Simulation summary

formula, case, method, remark, Ga 1s XPS binding energy shift (initial-state approximation) referenced to the mean of all Ga sites in the defect-free film [eV], change in the atom's initial-state Ga 1s binding energy on introducing the defect [eV]
amorphous InGaZnO4 of low density (5.24 g/cm³), "Ga atom (bonded to 4 O; 3.57 Å from the defect) at an O vacancy (charge +2; the missing O was bonded to 1 In, 1 Ga and 1 Zn; nearest metals In at 2.2 Å, Zn at 2.7 Å, Ga at 2.8 Å, Zn at 3.0 Å and Zn at 3.2 Å)", r2SCAN meta-GGA, "not checked against measurements; a learned potential made the glass; without the cell's charged background, about 0.2 eV higher per unit of positive charge; with the core hole its sign may differ", 0.05, 0.21